First-principles data

Calculations on the bond scission of adsorbed CHCC that gives CH* and C2* on the Si-terminated (111) surface of NiSi2 with optB88-vdW//rev-vdW-DF2 (remark: not checked against measurements) yield a ΔrE for separately adsorbed species of 0.93 eV.
With rev-vdW-DF2//r2SCAN+rVV10, we obtain for the etch step *RuCl + *Cl → RuCl2(g) (the Ru is an adatom, and takes Cl from the terrace) on Ru(0001) with 4.0 Cl per nm² on its terrace (1.01 nm² cell) (remark: not checked against measurements; the product is barely a minimum) a surface reaction energy before product desorption of 0.48 eV.
Calculations on the reaction Ni(tmeda)Cl2* + H* → Ni(tmeda)Cl* + HCl* on Ni-terminated δ-Ni2Si(100) (axes b < a < c) (tmeda: tetramethylethylenediamine) with r2SCAN+rVV10//rev-vdW-DF2 (remark: this method puts whole depositions too far uphill) yield a ΔrE for separately adsorbed species of -0.28 eV.
Calculations on H atom transfer from adsorbed CHOH to the Al-terminated RuAl(100) surface, leaving HCO* with rev-vdW-DF2 (remark: not checked against measurements) yield a ΔrE for separately adsorbed species of -0.81 eV.
With optB88-vdW//rev-vdW-DF2, we obtain for the reaction SiHF* → SiH* + F* on Rh(111) (remark: not checked against measurements) a ΔrE for separately adsorbed species of 1.04 eV.
Calculations on the reaction N-H* + SiH(NMe2)3 → N-SiH(NMe2)2* + HNMe2 (SiH(NMe2)3 = tris(dimethylamino)silane) on a-Si3N4 with 4.3 NH2/nm² and 4.3 NH/nm² (slab cell with a surface area of 1.16 nm²) with r2SCAN+rVV10 (remark: not checked against measurements; its edge-sharing tetrahedra may be unusually reactive; one patch of a glass that a learned potential made; the slab has a lower form) yield a reaction energy to the adsorbed products, relative to the separated reactants of -0.86 eV, a ΔEr for non-interacting reactants going to non-interacting products of -0.70 eV and a product desorption energy of 0.17 eV.
With r2SCAN+rVV10//rev-vdW-DF2, we obtain for the loss of one H atom from adsorbed H2O to the Ir(111) surface, leaving OH* and H*, at an oxygen precoverage of 9.7 atoms per nm² (lateral cell area: 1.03 nm²) (remark: not checked against measurements; the layer rearranges into a higher form than its reference, and a lower one may exist; the search may have missed a lower arrangement of the layer) a ΔrE for separately adsorbed species of 0.97 eV.
Calculations on the reaction AlH(CH3)2Cl* → AlH(CH3)2* + Cl* on Al-terminated θ-CuAl2(001) with optB88-vdW//rev-vdW-DF2 (remark: this method puts whole depositions too far uphill; an adsorbate has partly split) yield a ΔrE for separately adsorbed species of 0.10 eV.
With optB88-vdW//r2SCAN+rVV10, we obtain for the reaction O-H* + SiMe3(OMe) → O-SiMe3* + MeOH (SiMe3(OMe) = methoxytrimethylsilane) on amorphous SiO2 with 4.1 OH per nm² (1.45 nm² cell) (remark: not checked against measurements; one patch of a glass that a learned potential made; the slab has a lower form) a reaction energy to the adsorbed products, relative to the separated reactants of -1.00 eV, a ΔEr for non-interacting reactants going to non-interacting products of -0.45 eV and a product desorption energy of 0.54 eV.
With r2SCAN+rVV10//rev-vdW-DF2, we obtain for the reaction N2H4* → NH2NH* + H* on Mo(110) precovered with 10.7 F per nm² (1.12 nm² cell) (remark: not checked against measurements; the layer has a lower arrangement that the search missed) a ΔrE for separately adsorbed species of -0.82 eV.
With rev-vdW-DF2//r2SCAN+rVV10, we obtain for the reaction OH* + Si(nBu)(OH)3 → C4H11O3Si* + H2O (Si(nBu)(OH)3 = butyltrihydroxysilane) on a-HfO2 (6.7 OH/nm²) (slab cell with a surface area of 1.19 nm²) (remark: not checked against measurements; one patch of a glass that a learned potential made) a reaction energy to the adsorbed products, relative to the separated reactants of -1.69 eV, a ΔEr for non-interacting reactants going to non-interacting products of -0.78 eV and a product desorption energy of 0.91 eV.
Calculations on the reaction Ru(tmm)(CO)3 → Ru(tmm)(CO)2* + CO (Ru(tmm)(CO)3 = tricarbonyl(trimethylenemethane)ruthenium) at a full inhibitor layer of ethanol (bound by EtOH + OH* → C2H5O* + H2O; 5.4 per nm²), less one molecule per cell, on a-Al2O3 (7.2 OH/nm²) (slab cell with a surface area of 1.11 nm²) with HSE06-D3(BJ)//r2SCAN+rVV10 (remark: not checked against measurements; a product has no bond to the surface, and might desorb; one patch of a glass that a learned potential made; the slab has a lower form) yield a reaction energy to the adsorbed products, relative to the separated reactants of 1.82 eV and a ΔEr for non-interacting reactants going to non-interacting products of 1.83 eV.
With rev-vdW-DF2, we obtain for the reaction NbI5* + SiCl3* → NbI4* + SiCl3I* on Si-terminated NbSi2(10-12) (remark: this method puts whole depositions too far uphill; the surface itself rearranges) a ΔrE for separately adsorbed species of -0.01 eV.
With RPBE//rev-vdW-DF2, we obtain for the reaction Mo(NH3)F4* → Mo(NH2)F4* + H* on Mo/N-terminated β-Mo2N(001) (remark: this method puts whole depositions too far uphill) a ΔrE for separately adsorbed species of -0.28 eV.
With optB88-vdW//rev-vdW-DF2, we obtain for cleavage of hydrogen from surface-bound SiH3CH3, with SiH2CH3 and H both staying adsorbed, on tetragonal MoSi2(112) terminated by silicon (remark: not checked against measurements) a ΔrE for separately adsorbed species of -1.06 eV.
With RPBE//rev-vdW-DF2, we obtain for the reaction Ti(cyclo[CCHCHCHCHCH])(C6H6)* → Ti(C6H6)* + cyclo[CCHCHCHCHCH]* on Al-terminated γ-TiAl(110) (remark: this method puts whole depositions too far uphill; may include the slab's own magnetism) a ΔrE for separately adsorbed species of -0.40 eV.
With RPBE//rev-vdW-DF2, we obtain for the loss of one CH3CH(CH2)CH3 ligand from Al(CH3CH(CH2)CH3)3F* to form Al(CH3CH(CH2)CH3)2F* + CH3CH(CH2)CH3* on the Al-terminated Al3Ta(110) facet (remark: this method puts whole depositions too far uphill) a ΔrE for separately adsorbed species of -0.36 eV.
Calculations on the reaction AcOH → C2H4O2* (in which the surface's Si-Si bond parts; AcOH = acetic acid) on Si(100)-(2×1) with two H per dimer, one on each dimer atom (slab cell with a surface area of 1.18 nm²) with ωB97M-V//r2SCAN+rVV10 (remark: not checked against measurements) yield an energy change from isolated reactants to adsorbed products, surface annealed of -0.82 eV.
With rev-vdW-DF2, we obtain for the dissociation of adsorbed SiBrI into adsorbed SiI and Br on Si/Ti-terminated C54 TiSi2(131) (a < b < c setting) (remark: not checked against measurements; a bond is so stretched that an adsorbate may be little more than its pieces; the surface itself rearranges) a ΔrE for separately adsorbed species of 0.15 eV.
Calculations on the reaction CoCp(CO)2 → Co(CO)2* + C5H5* (CoCp(CO)2 = dicarbonyl(cyclopentadienyl)cobalt) on pristine (100) surface of TiN (slab cell with a surface area of 1.16 nm²) with optB88-vdW//r2SCAN+rVV10 (remark: not checked against measurements) yield a reaction energy to the adsorbed products, relative to the separated reactants of -1.08 eV.
Calculations on the decomposition of CH2CH* to C2H2* and H* on the Sc/Si-terminated (010) surface of ScSi indexed with c < a < b with RPBE//rev-vdW-DF2 (remark: not checked against measurements; the program warned about an electronic state) yield a ΔrE for separately adsorbed species of 0.36 eV.
Calculations on Co(CH2CHCH2)(CO)3(a) → Co(CO)3(a) + CH2CHCH2(a), CoAl(110), Al/Co termination with optB88-vdW//rev-vdW-DF2 (remark: this method puts whole depositions too far uphill) yield a ΔrE for separately adsorbed species of -2.99 eV.
With r2SCAN on r2SCAN+rVV10 geometries, we obtain for the reaction Si-CH3 + HF → Si-F + CH4 of one molecule with one Si-CH3 bond in Si27C18O45H54 supercell representing low-k OSG (SiCOH) with 2 terminal methyls per 3 Si (minimum from a search over such bonds) (remark: the same calculation in r2SCAN+rVV10 missed its lab check on reaction energies; the glass is a bond-switching model) a ΔE_rxn (vs. free molecule + empty glass, by-product removed to the gas phase, negative = favourable) of -1.86 eV.
Calculations on the reaction toluidine → C7H8N* + H* (by N-H scission; toluidine = p-toluidine) on pristine Cu(111) (slab cell with a surface area of 0.88 nm²) with r2SCAN+rVV10 (remark: not checked against measurements) yield an energy change from isolated reactants to adsorbed products, surface annealed of -0.94 eV.
With optB88-vdW//rev-vdW-DF2, we obtain for the reaction Ru(CH3NC(CH3)NCH2)* → Ru* + CH3NC(CH3)NCH2* on Ru/Si-terminated CsCl-type RuSi(110) (remark: this method puts whole depositions too far uphill) a ΔrE for separately adsorbed species of 0.51 eV.
With HSE06-D3(BJ)//r2SCAN+rVV10, we obtain for the reaction O-H* + Ru(PhEt)(Et-chd) → O-Ru(PhEt)(Et-chd·H)* (Ru(PhEt)(Et-chd) = (1-ethyl-1,4-cyclohexadiene)(ethylbenzene)ruthenium) on Cu2O(100) with 5.6 bridging OH per nm² (a model of copper's native oxide) (1.43 nm² cell) (remark: not checked against measurements) a reaction energy to the adsorbed products, relative to the separated reactants of -0.29 eV.
Calculations on the formation of SiN(C(CH3)(NCH3))(CH3)* and I* from SiIN(C(CH3)(NCH3))(CH3)* on the Si-terminated (011) facet of RhSi in the MnP structure (indexed with b < a < c) with r2SCAN+rVV10//rev-vdW-DF2 (remark: not checked against measurements) yield a ΔrE for separately adsorbed species of 0.02 eV.
With optB88-vdW//rev-vdW-DF2, we obtain for AlH2–N(CH3)3 bond cleavage in adsorbed AlH2(N(CH3)3), leaving AlH2* and N(CH3)3*, on the Al/Ir-terminated (110) surface of IrAl (remark: this method puts whole depositions too far uphill; a bond is so stretched that an adsorbate may be little more than its pieces) a ΔrE for separately adsorbed species of 0.13 eV.
Calculations on the surface reaction CH3O* → CH3* + O* on the Si-terminated IrSi(011) surface (axes b < a < c) with r2SCAN+rVV10//rev-vdW-DF2 (remark: not checked against measurements) yield a ΔrE for separately adsorbed species of 0.06 eV.